DFT results

LaPd4CuGa2 in R-3m
functional: r²SCAN
spectral width of the hyperbolic regime: 0.00 eV
average interband dielectric loss factor ε″ over the 800–2500 nm band: 45

Co2NbTe3 in P2_1/m
functional: r2SCAN+rVV10
Co–Co nearest-neighbor distance: 2.51 Å
nearest-neighbour Co–Te distance: 2.55 Å
nearest-neighbour Co–Nb distance: 2.63 Å

MnPd2Te2 in Ibam
functional: r²SCAN
Mn 3d contribution to N(E_F) in states per eV per Mn atom: 0.27
Pd 4d contribution to N(E_F) in states per eV per Pd atom: 0.29
Te 5s contribution to N(E_F) in states per eV per Te atom: 0.024
Te 5p contribution to N(E_F) in states per eV per Te atom: 0.39

Eu2MgTaO6 in P2_1/c
functional: r²SCAN
unsigned on-site spin magnetic moment (Eu, w/ SOC): 6.31 μB
net spin magnetic moment including spin–orbit interaction: 12.96 μB per formula unit

Bi4SnS7 in P-3m1
functional: r²SCAN
r2SCAN-calculated gap in the absence of spin-orbit effects: 0.82 eV

Ni3Rh2B2 in C2/m
functional: r²SCAN
intensity reflection coefficient at 450 nm: 51 %
intensity reflection coefficient at 550 nm: 58 %
intensity reflection coefficient at 633 nm: 62 %
intensity reflection coefficient at 650 nm: 62 %

YCuAl3 in Pnma
functional: r²SCAN
average QTAIM charge of Y: 1.48 e
average QTAIM charge of Cu: -2.93 e
average QTAIM charge of Al: 0.48 e

KNa4BiO5 in C2/m
functional: r²SCAN
hole effective mass m_h* at 3° from [001]: 1.9 m_e
m_h* (3° from a*): 8.4 m_e
b-axis hole mass m_h,b: 40 m_e

CaTa2O6 in Pnma
functional: r²SCAN
E(VB) − E(VB−1): 0.00 eV

Rh3Bi2As in Cmc2_1
functional: r²SCAN
mean atomic volume: 19.1 Å³ per atom

K2TeI2Cl4 in I4/m
functional: r2SCAN+rVV10
Cl quadrupolar coupling constant C_Q (absolute value): 32.8 MHz
highest nuclear quadrupole resonance frequency of chlorine: 16.4 MHz

PuTe3 in Cmcm
functional: r2SCAN+rVV10
occupied Te 5p band center relative to the Fermi level: -2.85 eV

Mg2CoSn in P6_3/mmc
functional: r²SCAN
mean atomic volume: 18.2 Å³ per atom

LiMgPS4 in I-4
functional: r²SCAN
lithium electric field gradient (V_zz): 0.055 ×10²¹ V/m²
electric field gradient asymmetry η at the lithium nucleus: 0.00
Li quadrupolar coupling constant C_Q (absolute value): 0.053 MHz
highest nuclear quadrupole resonance frequency of lithium: 0.027 MHz
magnesium electric field gradient (V_zz): 1.04 ×10²¹ V/m²
electric field gradient asymmetry η at the magnesium nucleus: 0.00

MnNi5 in Cmmm
functional: r²SCAN
bare Drude plasma energy: 5.52 eV
minimum unscreened ħω_p over polarizations: 5.32 eV
lowest bulk plasmon energy: 11.58 eV
negative of the ratio of the real to the imaginary part of the permittivity at 633 nm: 0.31
fraction of incident sunlight absorbed by an opaque specimen: 34 %
visible light transmission (VLT) through a 10 nm film: 19 %

BiAlO3 in C2/c
functional: r²SCAN
effective mass of holes at an angle of 4° to [101]: 1.4 m_e
b-axis hole mass m_h,b: 1.9 m_e
effective mass of holes at an angle of 3° to [10−1]: 2.4 m_e

BaPd2In in Pmmn
functional: r²SCAN
intensity reflection coefficient at 450 nm: 42 %
intensity reflection coefficient at 550 nm: 53 %
intensity reflection coefficient at 633 nm: 60 %
intensity reflection coefficient at 650 nm: 62 %

Hf2NbSi2 in P4/mbm
functional: r²SCAN
incompressibility: 168 GPa

GaTaO4 in Cmmm
functional: r2SCAN shifted to the HSE06 gap
lowest photon energy with direct absorption coefficient α_dir ≥ 1 μm⁻¹: 4.27 eV
computed onset–gap separation (E_onset − E_gap): 0.64 eV
lowest photon energy with direct absorption coefficient α_dir ≥ 10 μm⁻¹: 5.71 eV
direct-transition absorption coefficient α(589 nm): 0.00 per μm
ideal solar cell efficiency η (thickness L = 0.5 μm, direct absorption): 0.0 %

K3LuV2O8 in P21/m
functional: r²SCAN
number of 3p electrons per potassium atom in filled states: 6.0
K 3p-band center vs. VBM (occupied states): -11.27 eV
number of 5d electrons per lutetium atom in filled states: 1.2
Lu 5d-band center vs. VBM (occupied states): -2.46 eV
number of 4f electrons per lutetium atom in filled states: 14
Lu 4f-band center vs. VBM (occupied states): -1.31 eV

Ag2Au in Immm
functional: r²SCAN
ε_2^inter(3 eV): 3.9
ε_2^inter(5 eV): 4.3

BaCeCuTeS2 in Cmcm
functional: r2SCAN+rVV10
number of 5p electrons per barium atom in filled states: 6.0
Ba 5p-band center vs. VBM (occupied states): -13.90 eV
number of 5d electrons per cerium atom in filled states: 1.8
number of 4f electrons per cerium atom in filled states: 1.3
Ce 4f-band center vs. VBM (occupied states): -0.23 eV
number of 3d electrons per copper atom in filled states: 9.8

Y3Mg3CuAgGa in P-6
functional: r²SCAN
elastic constant C11: 93.7 GPa
elastic constant C12: 40.7 GPa
elastic constant C13: 53.0 GPa
elastic constant C33: 88.5 GPa
elastic constant C44: 46.6 GPa

ScNbRh2Bi2 in Pmn21
functional: r²SCAN
average QTAIM charge of Sc: 1.57 e
average QTAIM charge of Nb: 1.29 e
average QTAIM charge of Rh: -1.20 e
average QTAIM charge of Bi: -0.22 e